DFT results

Q: What does DFT-PBEsol give for the hexagonal AlInO3(10-10) surface [#194] (5.6 Å thick layer)?
A: The calculated band gap is 1.58 eV.

Task: estimate the DFT-PBEsol result for tetragonal NiCoMn2 [#123].
Answer: mean Fermi velocity 2.570 10⁵ m/s, spin polarisation near the Fermi level 42.92 % and largest spin moment on one atom 3.086 μB

Q: What does DFT (LDA) give for the orthorhombic MoW2(0 1 0) surface [#69] (11.1 Å thick layer)?
A: The density of states within about 0.2 eV of the Fermi level is 0.715 states/eV per atom.

Q: What does DFT-PBEsol give for B1 barium oxide?
A: The lattice constant a is 5.533 Å, the density is 6.011 g/cm³, the mean distance to the nearest neighbour is 2.767 Å and the shortest distance between two atoms is 2.767 Å.
In experiments on it, a = 5.52 Å and the density is 5.992 g/cm³.

Q: What does DFT (r2SCAN) give for InP (indium phosphide)?
A: The lattice constant a is 5.907 Å.
Measurements on it find a = 5.869 Å (zincblende, table headed low temperature).

Q: What does DFT-PBEsol give for the hexagonal Cs2GeCS(11-20) surface [#187] (3.6 Å thick layer) (remark: doubtful: the cells may differ in a second way, such as a distortion that only some of them made, so their differences needn't come from the stated change)?
A: The work function is 3.63 eV.

Task: estimate the DFT-PBEsol result for the monoclinic ordered Ga0.6Al0.4P0.8As0.2(0 1 0) surface [#8] (3.9 Å thick layer).
Answer: calculated band gap 1.84 eV

Q: What does PBE+SOC give for a (101) surface slab of NiRu (around 8 Å thick, {111} surface in the parent cubic setting, substitutional Al on the outermost Ni sites)?
A: The work function is 4.58 eV.

Q: What does WC give for P substituting for Ge in Pb2CGe [P-4m2] (25% P)?
A: The density of states within about 0.4 eV of the Fermi level is 0.280 states/eV per atom.

Task: estimate the LAK result for a Sb dopant on a Si site (Sb_Si) (12-fold site) in C49 titanium disilicide (doped with 25% antimony).
Answer: density of states within about 0.4 eV of the Fermi level 0.514 states/eV per atom

Q: What does DFT-PBE give for the zinc-blende aluminum phosphide(1 1 0) surface (17.5 Å thick layer)?
A: The electron affinity is 4.52 eV.

Q: What does DFT (LDA) give for monoclinic Co4Ru3 [#12]?
A: The volume is 11.2 Å³ per atom.